At the LAK on r²SCAN geometries level, an O atom (bonded to 3 Ga; 3.74 Å from the defect) at interstitial H (charge +1; as a hydroxyl; nearest metals Ga at 2.3 Å, Ga at 2.4 Å, Ga at 2.7 Å, Ga at 2.9 Å and Ga at 3.1 Å) in gallium zinc oxide (amorphous, 5 Ga per 1 Zn) (remark: such values missed their lab check; a learned potential made the glass) shows a ¹⁷O QCC (C_Q) of 5.18 MHz.

According to r²SCAN, an O atom (bonded to 3 In; to 4 In without the defect; 3.02 Å from the defect) at an O vacancy (charge 0; the missing O was bonded to 3 In; nearest metals In at 1.5 Å, In at 1.9 Å, In at 2.7 Å, In at 2.8 Å and Zn at 2.9 Å) in indium zinc oxide (amorphous, 5 In per 1 Zn) (remark: such values missed their lab check; a learned potential made the glass) has a ¹⁷O QCC (C_Q) of 1.93 MHz and an electric-field-gradient (EFG) asymmetry η of 0.67.

According to r²SCAN, an O atom (bonded to 1 Ga and 2 Zn; 3.11 Å from the defect) at interstitial H (charge -1; as a hydroxyl; nearest metals Ga at 2.3 Å, Zn at 2.6 Å, Zn at 2.7 Å, Ga at 2.7 Å and Ga at 3.4 Å) in amorphous Ga-Zn oxide (Ga:Zn = 1:5) (remark: such values missed their lab check; a learned potential made the glass; metals trap two of the electrons, and in HSE06 such forms are almost never as stable as charge +1) has a ¹⁷O QCC (C_Q) of 5.47 MHz and an electric-field-gradient (EFG) asymmetry η of 0.36.

According to LAK on r²SCAN geometries, an O atom (bonded to 3 In and 1 Zn; to 4 In without the defect; 3.25 Å from the defect) at an O vacancy (charge 0; the missing O was bonded to 3 In; nearest metals In at 1.9 Å, In at 2.0 Å, In at 2.5 Å, Zn at 3.0 Å and Zn at 3.1 Å) in amorphous In-Zn oxide (In:Zn = 2:1) (remark: such values missed their lab check; a learned potential made the glass) has a ¹⁷O QCC (C_Q) of 2.46 MHz.